Q: What does HSE06 ΔSCF on r2SCAN+rVV10 geometries give for a surface In atom (bonded to 3 As, and to 2 O of the adsorbate; 2.4 Å below the adsorbate-free surface's top heavy atom) beside intact adsorbed RuO4 on bare In0.5Ga0.5As (110) substrate (adsorbed at a surface density of 0.69 × 10¹⁴ per cm²) (remark: its lab check passed, but had no case like this; the alloy is an ordered stand-in; a bond of the surface opens)?
A: The In 3d5/2 chemical shift referenced to the substrate's own In 3d5/2 line is 0.05 eV.

Q: What does r2SCAN ΔSCF on r2SCAN+rVV10 geometries give for an In atom (bonded to 3 C, and to 3 Cu of the surface) of intact adsorbed InCp on bare Cu(111) slab (adsorbed at a surface density of 1.14 × 10¹⁴ per cm²) (remark: not checked against measurements)?
A: The core-level In 3d5/2 binding-energy shift (relative to In bonded to 5 C in gaseous InCp, after adding the adsorbate-free surface's work function) is -1.45 eV, the initial-state part of the In 3d5/2 shift (relative to In bonded to 5 C in gaseous InCp, after adding the adsorbate-free surface's work function) is 1.65 eV and the final-state (screening) part of the In 3d5/2 shift (relative to In bonded to 5 C in gaseous InCp, after adding the adsorbate-free surface's work function) is -3.10 eV.

Task: estimate the r2SCAN ΔSCF on r2SCAN+rVV10 geometries result for a surface In atom (bonded to 5 O, and to O of the adsorbate; 1.4 Å below the adsorbate-free surface's top heavy atom; one of 2 alike) beside the adsorbed product of the step OH* + MeOH → OMe* + H2O on bixbyite-phase In2O3(111) after hydroxylation, with 3.4 OH/nm² in bridging positions (adsorbed at a surface density of 0.56 × 10¹⁴ per cm²) (remark: the product may have lower forms).
Answer: In 3d5/2 chemical shift referenced to the substrate's own In 3d5/2 line 0.19 eV, initial-state component of the In 3d5/2 binding energy shift with respect to the substrate line 0.09 eV and In 3d5/2 final-state shift vs. the substrate line 0.10 eV